reaction MoO2(acac)2(g) + 3 H2O(g) → Mo(s) + 1/2 C2H4(g) + 9 HCHO(g), acac: acetylacetonate
functional: r2SCAN+rVV10//rev-vdW-DF2
remark: this method missed its lab check, putting depositions too far uphill
ΔE_elec of reaction: 13.03 eV
ΔrG at 200 °C, pi = 1 bar for every gas: 7.90 eV
ΔrG at 300 °C, pi = 1 bar for every gas: 6.99 eV
ΔrG at 400 °C, pi = 1 bar for every gas: 6.10 eV

reaction Ru(CH2CHCHCH2)(PhEt)(g) + 2 (CH3)3CNH2(g) → Ru(s) + 9 C2H4(g) + 2 HCN(g), PhEt: ethylbenzene
functional: rev-vdW-DF2
remark: this method missed its lab check, putting depositions too far uphill
ΔE_elec of reaction: 9.33 eV
ΔrG at 200 °C, pi = 1 bar for every gas: 2.15 eV
ΔrG at 300 °C, pi = 1 bar for every gas: 0.83 eV
ΔrG at 400 °C, pi = 1 bar for every gas: -0.48 eV

reaction Ir(acac)3(g) + 24 H2O(g) → Ir(s) + 15 CO2(g) + 69/2 H2(g), acac: acetylacetonate
functional: r2SCAN+rVV10//rev-vdW-DF2
remark: this method missed its lab check, putting depositions too far uphill
ΔE_elec of reaction: 15.55 eV
ΔrG at 200 °C, pi = 1 bar for every gas: -3.97 eV
ΔrG at 300 °C, pi = 1 bar for every gas: -6.71 eV
ΔrG at 400 °C, pi = 1 bar for every gas: -9.55 eV

reaction Rh(CH2CHCH2)3(g) + 18 N2O(g) → Rh(s) + 9 CO2(g) + 15/2 H2(g) + 18 N2(g)
functional: r2SCAN+rVV10//rev-vdW-DF2
remark: this method missed its lab check, putting depositions too far uphill
ΔE_elec of reaction: -42.72 eV
ΔrG at 200 °C, pi = 1 bar for every gas: -54.92 eV
ΔrG at 300 °C, pi = 1 bar for every gas: -57.03 eV
ΔrG at 400 °C, pi = 1 bar for every gas: -59.18 eV

reaction Co(acac)2(g) + 2 SiH3N(CH3)2(g) → CoSi2(s) + 4 C2H2(g) + 2 HCN(g) + 4 CO(g) + 11 H2(g), acac: acetylacetonate
functional: r2SCAN+rVV10//rev-vdW-DF2
remark: this method missed its lab check, putting depositions too far uphill
ΔE_elec of reaction: 21.38 eV
ΔrG at 200 °C, pi = 1 bar for every gas: 6.95 eV
ΔrG at 300 °C, pi = 1 bar for every gas: 4.47 eV
ΔrG at 400 °C, pi = 1 bar for every gas: 1.98 eV